{"formula": "intermetallic HfTa₅Ag₂", "sg": "P4̄m2, tetragonal", "xc": "r2SCAN+SOC", "remark": "doubtful: it includes the strain energy of another functional's geometry", "ΔE_f [eV atom⁻¹]": 0.2}
{"formula": "strontium calcium oxide (SrCa₄O₅)", "sg": "C2/m, monoclinic", "case": "(010) facet, 5.1 Å thick layer", "xc": "r2SCAN+D3(BJ)-ATM", "EA [eV]": 1.5}
{"formula": "lanthanum platinum silicide (LaPt₄Si)", "sg": "Cmmm, orthorhombic", "xc": "GGA-PBEsol", "unit cell dimension a [Å]": 5.637, "b [Å]": 8.714, "lattice parameter c [Å]": 4.297, "crystal density [g/cm3]": 14.90, "average nearest-neighbour interatomic distance [Å]": 2.637, "average distance between Pt and its 8 nearest neighbours [Å]": 2.700}
{"formula": "Ga₄NP₂Sb(112̄0) surface", "sg": "P3m1, trigonal", "case": "5.7 Å thick layer", "xc": "GGA-PBEsol", "surface energy σ [J/m²]": 0.4}
{"formula": "intermetallic TiNb₂Co₈Al", "sg": "Fmm2, orthorhombic", "xc": "r²SCAN", "ΔE_f [eV atom⁻¹]": -0.1}
{"formula": "intermetallic Mg₄Zn₃(0001) surface", "sg": "P6₃/m, hexagonal", "case": "4.6 Å thick layer", "xc": "r²SCAN", "remark": "doubtful: the k-mesh, or the interpolation on it, may be too coarse", "electronic DOS in a window of about ±0.2 eV centered on the Fermi energy [states/eV per atom]": 0.260}
{"formula": "AlB₂AsPSb", "sg": "Cm, monoclinic", "xc": "HSE", "cell volume per atom [Å^3/atom]": 17}
{"formula": "BaCoSO", "sg": "P21/m", "case": "Sr substituting for Ba, 1 in 8", "xc": "GGA-PBEsol", "total spin magnetic moment of the cell [Bohr magnetons]": 0.000, "maximum local spin moment [Bohr magnetons]": 1.741}